Simulation summary

[DFT-r2SCAN] Ca3Ni2Zn2P4 (space group P-3m1): intensity reflection coefficient at 450 nm = 29 %, intensity reflection coefficient at 550 nm = 29 %, intensity reflection coefficient at 633 nm = 26 %, intensity reflection coefficient at 650 nm = 27 %